Simulation summary

| Crystal | Space group | Functional | Result |
|---|---|---|---|
| TaHfN | #12 | DFT-r2SCAN | R at λ = 450 nm 48 %; R at λ = 550 nm 51 %; R at λ = 633 nm 53 %; R at λ = 650 nm 54 % |
| Hf3Zr2Pt2 | C2/m | DFT-r2SCAN | N(E_F) with SOC 0.77 per eV per atom; E_coh with spin-orbit coupling 6.33 eV/atom |
| Sn3AgLa3 | #12 | DFT-r2SCAN | EFG V_zz (Ag) 3.92 ×10²¹ V/m²; EFG asymmetry parameter η at the Ag site 0.55 |
| C7H8O3 | #14 | r²SCAN+rVV10 | hull distance 249 meV per atom; cohesion energy 4.83 eV/atom; calculated density 1.55 g/cc |